Mo(110) with one threefold-site O atom per two top-layer Mo atoms (2×1 periodicity), surface O atom (bonded to 3 Mo, and to Ru of the adsorbate; 0.1 Å above the adsorbate-free surface's top heavy atom; one of 2 alike) beside intact adsorbed (benzene)(1,3-cyclohexadiene)ruthenium, areal coverage of 0.89 per square nanometer
functional: r²SCAN+rVV10
remark: partly dissociated, with a bond stretched by over 18%; at best metastable, as a reacted form is lower
shortest bond length O-Mo: 2.03 Å
longest bond length O-Mo: 2.14 Å
bond length O-Ru (to the adsorbate): 2.22 Å